r2SCAN+rVV10 predicts that an m-ZrO2 (010) slab in vacuum (P21/c, 6 cation layers) (replacement of 3 O by 2 N at an areal density of 1 per 27 Å² on each face) (remark: not checked against measurements; the k-mesh can miss a band edge) has an electron affinity (from the bulk band edge, mean of both faces) of 1.99 eV.